First-principles data

Calculations on Sc(0001)/K-terminated KMgF3(001) (cubic perovskite structure) with r2SCAN+rVV10 (remark: this method failed a lab check: a work of adhesion's change between two substrates) yield a work of separation (WoS) of 0.630 J m⁻², a work of adhesion (capped at twice the metal surface energy) of 0.628 J m⁻² and a contact angle of 126 degrees.

With HSE06 + SOC, we obtain for the ZnCdSe (62.5% Zn)–Zn0.125Mg0.875S0.375Se0.625 heterointerface, coherently strained to (001)-oriented Zn0.625Cd0.375Se a barrier height for electrons going from Zn0.625Cd0.375Se to Zn0.125Mg0.875S0.375Se0.625 of 0.716 eV, a barrier height for holes going from Zn0.625Cd0.375Se to Zn0.125Mg0.875S0.375Se0.625 of 0.906 eV, a calculated band gap of Zn0.625Cd0.375Se of 1.85 eV and a calculated band gap of Zn0.125Mg0.875S0.375Se0.625 of 3.47 eV.

With DFT-r2SCAN, we obtain for ScTaB3 [No. 63] a crystallographic density Dx of 8.24 g/cm^3, a formation energy with respect to competing phases of 16 meV atom⁻¹, a crystal binding energy relative to isolated atoms of 7.00 eV/atom and a total DOS at the Fermi energy of 0.27 per eV per atom.

Calculations on Ba3LaN2Br [No. 160] with r2SCAN+rVV10 (remark: the magnetic order is undecided) yield a maximum on-site magnetic moment of 0.14 Bohr magnetons, a net magnetization of 0.02 T and an absolute spin polarisation at the Fermi level of 33 %.